First-principles data

Crystal & Space group & Case & Theory & Remark & ΔE$_{sub}$ [eV] \\
\hline
Sr$_4$YSe$_5$ & I4/m & tellurium dopant on a selenium site (Te$_{\mathrm{Se}}$) (next to 4 Sr and 2 Y), 1 in 15 & rev-vdW-DF2 & - & 0.74 \\
Sb2AsS2 & C2/m & Ga substituting for Sb (3-fold site), 1 in 12 & r2SCAN+D3(BJ) & - & 0.13 \\
Ba$_2$LuWO$_6$ & Fm-3m & strontium dopant on a lutetium site (Sr$_{\mathrm{Lu}}$), 1 in 4 & MS-B86bl & doubtful: it includes the strain energy of another functional's geometry & 1.62 \\
YNiSn & P31m & In substituting for Sn, 1 in 9 & MACE-MPA-0 (machine-learned potential) & - & 0.45 \\
LaIrSiN & P4/nmm & antimony dopant on an iridium site (Sb$_{\mathrm{Ir}}$), 1 in 8 & r2SCAN & - & 4.01 \\
Rh$_2$Al$_5$ & P6$_3$/mmc & germanium dopant on an aluminum site (Ge$_{\mathrm{Al}}$) (next to 6 Al and 6 Rh), 1 in 20 & SCAN & doubtful: it includes the strain energy of another functional's geometry & 1.58 \\
HfSnS$_2$Se$_2$ & C2/m & chlorine dopant on a sulfur site (Cl$_{\mathrm{S}}$) (next to 3 Sn), 1 in 8 & rVV10 & doubtful: it relaxed to a cell whose proportions differ from the given one's by over 8% & -0.66 \\
Ga2AlN3 & P31m & In substituting for Ga (site 1 of 2), 1 in 12 & PBEsol & - & 1.63 \\
CaNi$_3$Si$_2$ & P6/mmm & germanium dopant on a silicon site (Ge$_{\mathrm{Si}}$), 1 in 12 & PET-OMat-S (machine-learned potential) & - & 0.48 \\
Ti$_6$NbBi & Amm2 & lead dopant on a bismuth site (Pb$_{\mathrm{Bi}}$), 1 in 4 & PET-OMat-S (machine-learned potential) & - & 0.17 \\
ε-FeSi-type nickel monosilicide & - & beryllium dopant on a silicon site (Be$_{\mathrm{Si}}$), 1 in 16 & PBEsol & - & -0.92 \\
Rb$_2$Sb$_2$Al$_2$O$_7$ & P-3m1 & fluorine dopant on an oxygen site (F$_{\mathrm{O}}$) (5-fold site), 1 in 14 & WC & doubtful: it includes the strain energy of another functional's geometry & -0.21 \\
AgAlO2 & Pna21 & Nb substituting for Ag, 1 in 8 & r2SCAN & - & 0.39 \\
Sr$_2$WAgO$_6$ & C2/m & lanthanum dopant on a strontium site (La$_{\mathrm{Sr}}$), 1 in 6 & r2SCAN & - & -2.87 \\
stannite Cu2HgSiTe4 & I-42m & Bi substituting for Hg, 1 in 5 & PBEsol & doubtful & 1.07 \\
MnGe$_2$ & I4/mcm & zinc dopant on a manganese site (Zn$_{\mathrm{Mn}}$), 1 in 8 & MACE-MPA-0 (machine-learned potential) & - & 0.56 \\